DFT results

polar Pca2₁ phase of HfO2 with 6.25 cat.% Sc and F on 3.12% of anion sites, stress-free, one quasi-random Hf30Sc2O62F2 cell, single domain, axis 1 the long one and 3 along the polarization as counted from fluorite | LDA (remark: not checked against measurements) | piezoelectric charge coefficient (d33) -2.3 pm/V | piezoelectric charge coefficient (d31) -1.5 pm/V | piezoelectric charge coefficient (d32) -1.9 pm/V | piezoelectric charge coefficient (d15) -1.8 pm/V | piezoelectric charge coefficient (d24) 6.8 pm/V | substrate-clamped piezoelectric response d33,f along c -3.42 pm/V
aqueous cleavage of the Si-C bond of Si(OH)3-CH2Cl (a cluster model of a low-k film, as made or after a plasma) by water, 3 further explicit waters, in pure water, associative path | ωB97M-V/C-PCM//B3LYP-D4 (remark: this method missed its lab check) | ΔGRC relative to isolated reactants (T = 25 °C) 8.1 kJ/mol | ΔG(separated reactants → intermediate adduct) at 25 °C 56.4 kJ/mol | Gibbs free energy of TS2 (Si–C bond cleavage with 2 H transfers) relative to the separated reactants at 25 °C 173.4 kJ/mol | Gibbs free energy of the product complex relative to the separated reactants at 25 °C -87.7 kJ/mol
amorphous In-Ga oxide (In:Ga = 1:1), In atom (bonded to 5 O; 3.51 Å from the defect) at an O vacancy holding one H (charge -1; as H on metal; the missing O was bonded to 4 In; nearest metals In at 2.1 Å, In at 2.3 Å, In at 2.3 Å, In at 2.6 Å and Ga at 3.1 Å) | r²SCAN (remark: not checked against measurements; a learned potential made the glass; it may ionize in a larger cell; metals trap two of the electrons, and in HSE06 such forms are almost never as stable as charge +1; without the cell's charged background, about 0.2 eV higher per unit of positive charge; with the core hole its sign may differ) | initial-state indium 1s core-electron binding energy minus its mean value in the film without defects 0.07 eV | initial-state ΔBE(In 1s) vs. the same atom without the defect 0.22 eV
amorphous SiO2 with 4.1 OH per nm², reaction BuCCH → C6H9* + H* (by C-H scission, opening one of the surface's Si-O bonds; BuCCH = 1-hexyne), 1.45 nm² cell, gas at 10 Pa | transition-state theory on ωB97M-V//r2SCAN+rVV10 (remark: r2SCAN+rVV10 missed its lab check on sticking probabilities; a higher saddle may lie on the way; one patch of a glass that a learned potential made; the product can fall back, so it assumes a further step that takes 1 s; the slab has a lower form; with estimated vibrations) | log10 of the net turnover frequency in s⁻¹ at 150 °C, neglecting competing reactions -17.9 | log10 of the net turnover frequency in s⁻¹ at 250 °C, neglecting competing reactions -14.8 | log10 of the net turnover frequency in s⁻¹ at 350 °C, neglecting competing reactions -12.9 | log10 of the net turnover frequency in s⁻¹ at 450 °C, neglecting competing reactions -12.8
orthorhombic Ni3Y2Si5 (space group Ibam, No. 72), r2SCAN structure, axes c < a < b | HSE06 | specific Sharvin conductance, (111) plane 0.341 ×10¹⁵ S/m²
a free-standing (001) film of 6 cation layers cut from antipolar orthorhombic (Pbca) HfO2, indexed on a 10.0 × 5.2 × 5.0 Å cell, with 2 × (O replaced by NH) on each face per 52 Å² cell | r2SCAN on r2SCAN+rVV10 geometries (remark: not checked against measurements) | surface energy per unit area (mean of both faces, relative to the crystal and free NH3 and H2O at 0 K) 2.35 J m⁻² | relative energy ΔE with the bulk m-phase (P21/c) and isolated NH3 and H2O at 0 K as reference states 680.4 meV per cation | polymorph energy of the bulk from which the slab was cut, measured from the monoclinic (P21/c) bulk 44.1 meV per cation | substitution energy relative to the clean slab, per O replaced by NH, with NH3 as reactant and H2O as by-product (negative if exothermic) 0.692 eV
monoclinic ZrO2 (space group P2_1/c, No. 14), zirconium-site germanium (Ge_Zr), net spin 0 μB at charge 0 and 1 μB at charge -1 | DD-r2SCAN (remark: one charge is never the lowest (negative U)) | (0/−1) level relative to the valence band maximum 4.38 eV | (0/−1) level's depth below the conduction band minimum 1.63 eV
InP, hydrogen-beryllium pair (H_i–Be_In), charge 0, C3v symmetry, local vibrational mode: the 2nd highest of 7 found about its light atoms, 2-fold degenerate | HSE06 at r2SCAN's lattice (remark: further local modes may be missing) | harmonic vibrational frequency (64-site supercell, single k-point) 565 1/cm
clean (111) facet of Cu, tetrakis(ethylmethylamido)hafnium adsorbed on a full inhibitor layer of butanethiol (bound by BuSH → C4H9S* + ½ H2; 6.1 per nm²), less one molecule per cell,, 1.48 nm² cell | r2SCAN+rVV10 (remark: not checked against measurements) | energy change on adsorption of the intact molecule (negative if bound) -0.68 eV
unpassivated Ru(0001) surface, reaction SiCl4 → SiCl3* + Cl* (dissociative adsorption), 1.01 nm² cell | rev-vdW-DF2//r2SCAN+rVV10 (remark: not checked against measurements) | energy of adsorption before reaction, with negative values for bound states -0.55 eV | ΔE_rxn from the separated reactants to the product, at the most favourable site found -3.01 eV
cubic CoSi (space group P2_13, No. 198), freestanding 0.66-nm-thick (100)-oriented thin film, 12 atomic layers, both faces Co/Si-terminated and cut 0.87 Å above the next Co/Si layer, with 5.2 O atoms/nm² adsorbed in an ordered layer on the top face, 300 K, current along the less conductive in-plane <100> axis | r²SCAN (remark: not checked against measurements; magnetic here, unlike the bulk, perhaps spuriously) | width-normalised Sharvin conductance GSh/W 1.92 G₀/nm | ballistic conductance per unit area 0.227 ×10¹⁵ S/m² | (G_bal/A)/(G_bal/A)_bulk 3.45 | fraction of bulk conductivity at the same constant scattering time 3.95 | ratio of majority-spin to total ballistic conductance 57 %
gas-phase dissociation Zr(CH2Ph)Cl3 → ZrCl3 + CH2Ph | B2GP-PLYP-D3(BJ)//ωB97X-D3(BJ) (remark: not checked against measurements; spin-contaminated) | BDE(0 K) 3.00 eV